Calculated properties

Formula, Symmetry, Case, Theory, Remark, Result
monoclinic zirconium triselenide (ZrSe3), "P2_1/m, #11", "nitrogen substitutional on selenium (N_Se), Wyckoff site 2e at 0.61, 0.25, 0.83, growth conditions giving the lowest defect formation energy", r²SCAN+rVV10 with HSE06 band edges, -, E_form at the VBM (q = +1) 2.84 eV; E_form at the VBM (q = 0) 2.77 eV; E_form at the VBM (q = -1) 3.17 eV
beta-silicon nitride, -, interstitial chromium atom (Cr_i), DFT-HSE06, further charges may be stable, 300 K emission peak width (FWHM) for capture of a CBM electron by the +2 charge state 0.63 eV
orthorhombic LaRhS3(001) slab, "Pnma, #62", "outermost layer S, subsurface La", DFT-r2SCAN, -, outward displacement of the outermost S atoms relative to the slab centre 0.10 Å
hexagonal ordered W0.75Mo0.25Se2(0001) slab, "P-6m2, #187", "outermost layer Se, subsurface W, Se, Se, W, Se, Se and Mo, from the bulk band edges", r²SCAN+rVV10, -, electron affinity 4.0 eV
GeSe2, Ibam, "(010) surface, ending in Se over Ge, from the bulk band edges", r²SCAN+rVV10, -, electron affinity 4.9 eV
KBrO4, Pnma, "(100) surface, ending in O over K, from the bulk band edges", DFT-r2SCAN, -, ionisation energy 7.5 eV
Ca4Bi0.467Sb1.533O, "I4/mmm, #139", disordered solid solution, r²SCAN+rVV10, -, average Ca–Bi nearest-neighbor distance 3.31 Å; average Ca–Sb nearest-neighbor distance 3.28 Å
MgTa2O6, Pbcn, "O vacancy, site 8d at 0.08 0.12 0.59, in the growth that favours it most", r²SCAN with HSE06 band edges, -, formation energy for EF in the middle of the band gap 0.00 eV
scheelite gadolinium niobate(112) slab, -, "outermost layer O, subsurface 2 O", DFT-r2SCAN, -, magnetization integrated within the sphere around each topmost Gd atom 6.83 μ_B
monoclinic PRuS, "P2_1/c, #14", "chlorine substitutional on sulfur (Cl_S), in the growth environment that most promotes this defect", r²SCAN with HSE06 band edges, -, E_form at the VBM (q = +1) 0.94 eV; E_form at the VBM (q = 0) 1.72 eV; E_form at the VBM (q = -1) 2.82 eV
cubic Ag3TaTe4(100) slab, "P-43m, #215", "outermost layer half a plane of Ag, subsurface 2 Te", r²SCAN+rVV10, -, specific surface energy 0.4 J/m^2
monoclinic GdLa15O24(001) slab, "C2, #5", "outermost layer La4O6, subsurface LaO3, from the bulk band edges", DFT-HSE06, -, ionisation energy 5.0 eV
rock-salt LaSe, Fm-3m, "(110) surface, ending in LaSe over LaSe", r²SCAN+rVV10, -, average surface stress (fxx + fyy)/2 (positive in tension) 0.9 N/m
rhombohedral CuLaO3(10-14) slab, "R-3c, #167", "outermost layer O, subsurface LaCuO, from the bulk band edges", DFT-r2SCAN, -, ionisation energy 6.1 eV
Sc5Si3, P63/mcm, dilute Cu solute, DFT-r2SCAN, it replaces Si, solution energy referenced to the solute chemical potential at saturation 0.48 eV; volume difference relative to the pure host 0.1 Å³ per solute atom
monoclinic zirconium dioxide, -, germanium substitutional on zirconium adjacent to a nitrogen substitutional on oxygen (Ge_Zr–N_O), PBE0, Ge_Zr–N_O(+5) has rearranged away from the named sites, ε(+5/+4) − Ev 1.16 eV